Computed values

According to ωB97M-V//ωB97X-D3(BJ), gaseous IrCl3(OH) (name: trichloro(hydroxo)iridium) (remark: not checked against measurements; spin-contaminated) has an IP_vert of 10.63 eV. According to binary-encounter-Bethe (BEB) theory on Hartree-Fock orbitals with an ωB97M-V threshold, gaseous ZrH (name: zirconium monohydride) (remark: not checked against measurements; Hartree-Fock's electronic state may differ from DFT's; a ground state's spin is unsure) has a maximum total EI cross section of 7.34 Å² and a peak position of the electron-impact ionization cross section of 46 eV. At the PBEsol ΔSCF on r²SCAN+rVV10 geometries level, a C atom (bonded to O and 2 C, and to O of the surface) of intact adsorbed hexafluoroacetylacetone (enol) on amorphous InGaZnO4 with 6.9 OH groups/nm² (adsorbate coverage of 0.86 per nm²) (remark: not checked against measurements; one small patch, and a learned potential made the glass; the surface is metastable, as it has a lower form; at best metastable, as a reacted form is lower; a bond of the surface opens) shows a ΔEB(C 1s) vs. C bonded to O and 2 C in Hhfac(g) (heavy-neighbor distances 1.23, 1.43 and 1.54 Å) of -0.96 eV. At the r²SCAN+rVV10 level, polar orthorhombic (Pca21) ZrO2 with Sc on 6.25% of the cation sites and compensating vacancies on 1.56% of the O sites ((111) film at +3% biaxial strain, one quasi-random Zr30Sc2O63 cell) (remark: the polar phase is strongly distorted) shows a volume per cation site of 34.94 Å³, a mean displacement of the anions along the polar axis from the cubic fluorite positions of 0.207 Å and a σin-plane, mean (+ tensile, − compressive) of 7.2 GPa.